DFT results

At the LAK on r²SCAN geometries level, an O atom (bonded to 2 Ga and 1 Zn at 1.79 to 1.96 Å) in amorphous Ga-Zn oxide (Ga:Zn = 2:1) (defect-free, quenched sample 4) (remark: such values missed their lab check; a learned potential made the glass) shows a C_Q(¹⁷O) of 5.05 MHz.